DFT results

PBEsol gives the band of the O-H stretch of hydrogen-bonded OH bonded to Si (7 modes per cell) at the reacting site before the step O-H* + Hf(NMe2)4 → O-Hf(NMe2)3* + HNMe2 on (0001) face of 4H-SiC with each surface silicon capped by a single OH group (slab model with a cell area of 1.0 nm²) (remark: not checked against measurements; an idealized termination) an infrared intensity I_⊥ (per cell, field perpendicular to the surface plane) of 63 km/mol.
rev-vdW-DF2 gives the band of the Si-O stretch of OH bonded to Si (mixed with the bend of OH bonded to Si; motion of the slab's own bonds; 5 modes per cell) at the reacting site before the step O-H* + Ru(EtCp)(dmpd) → O-Ru(EtCp)* + Hdmpd (dmpd = 2,4-dimethylpentadienyl) on α-cristobalite SiO2(101) with a single-silanol density of 4.9 nm⁻² (slab model with a cell area of 1.6 nm²) (remark: not checked against measurements) an infrared intensity I_⊥ (per cell, field perpendicular to the surface plane) of 320 km/mol.
PBEsol gives the band of the bend of CH bonded to two C and two Mo (mixed with the bend of CH bonded to two C and Mo; the 2nd highest in wavenumber of 5 such; 2 modes per cell) at the reacting site after the step C5H5* → C5H4* + H* (earlier: Cp is adsorbed alone) on clean Mo(110) surface (slab model with a cell area of 1.1 nm²) (remark: not checked against measurements; the product may have lower forms) an infrared intensity I_⊥ (per cell, field perpendicular to the surface plane) of 0.9 km/mol.
PBEsol predicts that the band of the Ge-H stretch of GeH bonded to Ge and two Si (one mode per cell) at the reacting site before the step O-H* + SiMe3(NMe2) → O-SiMe3* + HNMe2 on Si0.5Ge0.5(100), with OH on each dimer's Si and H on its Ge, on alternate sides of the row (slab model with a cell area of 1.2 nm²) (remark: not checked against measurements; one random arrangement of the alloy; rough, from few k-points) has a per-cell infrared absorption intensity summed over x and y in the surface plane of 45 km/mol.
rev-vdW-DF2 gives the band of the antisymmetric deformation of CH3 bonded to In (mixed with the antisymmetric deformation of CH3 bonded to Ru; 4 modes per cell) at the reacting site after the step InMe3 → InMe2* + Me* on Ru(0001) with hcp-site O at one-quarter-monolayer coverage in a (2×2) arrangement (slab model with a cell area of 1.0 nm²) (remark: not checked against measurements; the product may have lower forms) an infrared intensity I_⊥ (per cell, field perpendicular to the surface plane) of 1.6 km/mol.
PBEsol predicts that the band of the wag of BH2 bonded to Ge and Si (mixed with the bend of SiH bonded to B and two Si; one mode per cell) at the reacting site after the step BH3(g) → BH2* + H* (at the two atoms of one dimer (bare Si and bare Ge)) on otherwise hydrogen-saturated 2×1 silicon (001) surface (slab model with a cell area of 2.4 nm²) (remark: not checked against measurements; other bonds also changed, which the equation doesn't show; the product may have lower forms) has an infrared intensity I_⊥ (per cell, field perpendicular to the surface plane) of 3.4 km/mol.
PBEsol gives the band of the umbrella of CH3 bonded to Ir (one mode per cell) at the reacting site after the step GaMe3 → GaMe2* + Me* on clean Ir(111) surface (slab model with a cell area of 1.0 nm²) (remark: not checked against measurements; the product may have lower forms) an infrared intensity I_⊥ (per cell, field perpendicular to the surface plane) of 0.5 km/mol.
PBEsol predicts that the band of the rock of CH3 bonded to In (the highest in wavenumber of 3 such; one mode per cell) at the reacting site after the step InMe3 → InMe2* + Me* on bare Rh(111) (1.0 nm² cell) (remark: not checked against measurements; the product may have lower forms) has an infrared intensity I_⊥ (per cell, field perpendicular to the surface plane) of 31 km/mol.
rev-vdW-DF2 gives the band of the antisymmetric N-H stretch of weakly hydrogen-bonded NH2 bonded to Si (one mode per cell) at the reacting site after the step N-H* + Hf(NMe2)4 → N-Hf(NMe2)3* + HNMe2 on β-Si3N4(10-10) with 4.5 NH2 and 4.5 NH per nm² (1.3 nm² cell) (remark: not checked against measurements; the product may have lower forms) an infrared intensity I_⊥ (per cell, field perpendicular to the surface plane) of 0.2 km/mol.
rev-vdW-DF2 gives the band of the rock of CH3 bonded to Al (mixed with the Al-C stretch of CH3 bonded to Al; the 3rd highest in wavenumber of 4 such; one mode per cell) at the reacting site before the step AlMe2* → AlMe* + Me* (earlier: AlMe3 monomer dissociates at its bond to Me) on bare amorphous InGaZnO4 (1.2 nm² cell) (remark: not checked against measurements; one small patch, and a learned potential made the glass) an infrared intensity I_⊥ (per cell, field perpendicular to the surface plane) of 1.8 km/mol.
r²SCAN+rVV10 gives the band of the antisymmetric Hf-O stretch of OH bonded to two Hf (mixed with the bend of OH bonded to two Hf; one mode per cell) at the reacting site after the step O-H* + (O)2HfCl2* → (O)3HfCl* + HCl (earlier: HfCl4 binds at O-H and loses Cl as HCl, then the grafted group loses Cl as HCl to another O-H; one surface proton had also moved) on hydroxylated (001)-oriented monoclinic HfO2 surface with 7.6 × 10¹⁴ bridging OH/cm² (slab model with a cell area of 1.1 nm²) (remark: not checked against measurements; the product may have lower forms; less sure, as it couples to atoms that were held) an infrared intensity I_⊥ (per cell, field perpendicular to the surface plane) of 6.3 km/mol.
PBEsol predicts that the band of the S-H stretch of weakly hydrogen-bonded SH2 bonded to Zn (the lower in wavenumber of 2 such; one mode per cell) at the reacting site before the step S-H* + MoO2Cl2 → S-MoO2Cl* + HCl on mixed adlayer of H2S, SH and H on sphalerite-structure ZnS(110), formed by adsorbing one molecule per top-layer Zn and dissociating a third of the molecules (slab model with a cell area of 1.2 nm²) (remark: not checked against measurements) has an infrared intensity I_⊥ (per cell, field perpendicular to the surface plane) of 9.9 km/mol.